Simulation summary

[r2SCAN and r2SCAN+rVV10] GaSe2 in P1 (remark: signs depend on the cell's orientation): ionic part of the EO coefficient r22 = 5.62 pm/V, ionic part of the EO coefficient r23 = -4.84 pm/V, ionic part of the EO coefficient r11 = -0.38 pm/V, ionic part of the EO coefficient r43 = 2.59 pm/V, ionic part of the EO coefficient r62 = 1.46 pm/V, ionic part of the EO coefficient r13 = -1.83 pm/V
[r2SCAN] CuGaSiSe4 in I-4 (remark: signs depend on the cell's orientation): ionic part of the EO coefficient r41 = -0.99 pm/V, ionic part of the EO coefficient r63 = -0.65 pm/V, ionic part of the EO coefficient r51 = 0.15 pm/V, ionic part of the EO coefficient r13 = 0.24 pm/V
[r2SCAN] Ga5O7(OH) in P6_3mc, #186 (remark: signs depend on the cell's orientation): ionic part of the EO coefficient r33 = 0.55 pm/V, ionic part of the EO coefficient r13 = 0.39 pm/V, ionic part of the EO coefficient r51 = 0.28 pm/V
[r2SCAN] YHfF7 in P21 (remark: signs depend on the cell's orientation): ionic part of the EO coefficient r22 = 0.48 pm/V, ionic part of the EO coefficient r32 = 0.21 pm/V, ionic part of the EO coefficient r12 = -0.14 pm/V, ionic part of the EO coefficient r43 = 0.11 pm/V, ionic part of the EO coefficient r52 = 0.05 pm/V, ionic part of the EO coefficient r61 = 0.04 pm/V
[r2SCAN] tantalum pentoxide in Cm, #8 (remark: signs depend on the cell's orientation): ionic part of the EO coefficient r33 = -1.37 pm/V, ionic part of the EO coefficient r11 = -1.45 pm/V, ionic part of the EO coefficient r51 = -1.22 pm/V, ionic part of the EO coefficient r62 = 1.18 pm/V, ionic part of the EO coefficient r13 = -0.77 pm/V, ionic part of the EO coefficient r21 = -0.92 pm/V
[r2SCAN and r2SCAN+rVV10] Ca3GeSe4 in Pmm2, #25 (remark: signs depend on the cell's orientation): ionic part of the EO coefficient r51 = 92.7 pm/V, ionic part of the EO coefficient r33 = 8.15 pm/V, ionic part of the EO coefficient r13 = 1.06 pm/V, ionic part of the EO coefficient r42 = 2.91 pm/V, ionic part of the EO coefficient r23 = 0.20 pm/V
[r2SCAN] Sr2P6O17 in P2_1, #4 (remark: signs depend on the cell's orientation): ionic part of the EO coefficient r22 = 1.40 pm/V, ionic part of the EO coefficient r32 = 0.52 pm/V, ionic part of the EO coefficient r61 = -0.16 pm/V, ionic part of the EO coefficient r63 = 0.12 pm/V, ionic part of the EO coefficient r41 = 0.09 pm/V, ionic part of the EO coefficient r12 = -0.05 pm/V
[r2SCAN and r2SCAN+rVV10] PtS2 in P63mc (remark: signs depend on the cell's orientation): ionic part of the EO coefficient r33 = 0.29 pm/V, ionic part of the EO coefficient r51 = 0.04 pm/V, ionic part of the EO coefficient r13 = 0.04 pm/V